{"formula": "OF8S", "sg": "#1", "xc": "BSE on r2SCAN", "linear dichroism at the O 1s absorption edge [Mb]": 24.47, "BSE depth of the lowest-energy O K-edge XAS peak below the CBM [eV]": 9.8}
{"formula": "AlZn12K", "sg": "#226", "xc": "r2SCAN", "volume [A^3/atom]": 16}